Simulation summary

vapor-phase conversion of ScH2Br and BH3 into ScH3 and BH2Br by exchange of ligands; ωB97X-D3(BJ); molar reaction entropy Δ_rS at T = 298 K and p = 1 bar: -0.8 J/(mol K); ZPE correction to ΔH_rxn: -5.5 kJ/mol
vapor-phase GeH2 insertion into a bond of SiCl(CH3)3 producing CH3Si(CH3)2GeH2Cl; ωB97X-D3(BJ); molar reaction entropy Δ_rS at T = 298 K and p = 1 bar: -146.3 J/(mol K); ZPE correction to ΔH_rxn: 13.8 kJ/mol